Si5C(100) surface [I-4m2, #119], 7.1 Å film, hydrogen-capped
functional: r2SCAN+rVV10
VBM depth below vacuum: 4.20 eV

As4S3Se3 [Cm, #8], sheet, 1 layer
functional: PBE+D4
VBM depth below vacuum: 5.28 eV

3C-SiC(110) surface, 15.5 Å film, hydrogen-capped
functional: HSE06@PBE
VBM depth below vacuum: 5.65 eV

ZrO2, (101) film, about 15 Å thick, with Se for the outermost O
functional: DFT (PBE)
VBM depth below vacuum: 5.96 eV

wurtzite GaP(11-20) surface [P63mc, #186], 3.8 Å film
functional: DFT (PBEsol)
VBM depth below vacuum: 5.80 eV
experiment: GaP (F-43m): ionisation energy = 5.83 eV (photothreshold)

InScYN3(110) surface [I4mm, #107], 9.5 Å film
functional: DFT (PBEsol)
VBM depth below vacuum: 3.80 eV

In2Al3As5 [R3m], (11-20) surface, 6.2 Å film
functional: DFT (PBEsol)
VBM depth below vacuum: 5.20 eV

ZnCdO2(11-20) surface [R3m, #160], 5.1 Å film
functional: HSE06 hybrid DFT
VBM depth below vacuum: 6.54 eV

Pb6S5Se [C2/m], (100) surface, 12.6 Å film
functional: DFT (PBEsol)
VBM depth below vacuum: 4.49 eV

HfSnS4 [Imma], (110) surface, 10.4 Å film
functional: DFT (PBE)
VBM depth below vacuum: 6.22 eV

karrooite (Ti2MgO5) [Cmcm, #63], (001) facet, 5.0 Å film
functional: DFT (PBEsol)
VBM depth below vacuum: 5.99 eV

Ga5P4As [Cm], (010) surface, 7.8 Å film
functional: DFT (PBEsol)
VBM depth below vacuum: 5.28 eV

rhombohedral perovskite CsGeCl3(11-20) surface, 11.6 Å film
functional: DFT (PBEsol)
VBM depth below vacuum: 5.69 eV

hexagonal InN(10-10) surface, 6.2 Å film
functional: HSE06 hybrid DFT
VBM depth below vacuum: 5.70 eV

wurtzite AlN [P63mc], (10-10) surface, 13.6 Å film
functional: DFT (PBE)
VBM depth below vacuum: 5.64 eV
experiment: AlN (P63mc): ionisation energy = 9.5 eV (air-exposed epitaxial film, unchanged after sputter and anneal, synchrotron ARUPS)

Mg3HgS2Se2(11-20) surface [P3m1, #156], 4.1 Å film
functional: r2SCAN meta-GGA
VBM depth below vacuum: 6.31 eV